Task: estimate the HSE06-D3(BJ)//r2SCAN+rVV10 with a ωB97M-V cluster correction result for the reaction O-SiF3* + H2O → O-SiF2(OH)* + HF (co-reactant's ligand exchange; following O-H* + SiF4 → O-SiF3* + HF; the grafted Si is bonded to one O of the surface) on hydroxylated α-cristobalite SiO₂(101) (single silanols, 4.9 OH/nm²) (1.63 nm² surface cell) (remark: not checked against measurements).
Answer: adsorption energy before reaction (negative if bound) -0.74 eV, reaction energy (from the separated reactants to the separated products) 0.13 eV, reaction energy (from the separated reactants to the adsorbed products, before desorption) -0.50 eV and desorption energy of the gaseous product 0.63 eV

Q: What does binary-encounter-Bethe (BEB) theory on G0W0 levels//ωB97X-D3(BJ) give for gaseous SiH3(SH) (name: (sulfanyl)silane) (remark: this method missed its lab check)?
A: The peak total electron-impact ionization cross section is 8.82 Å².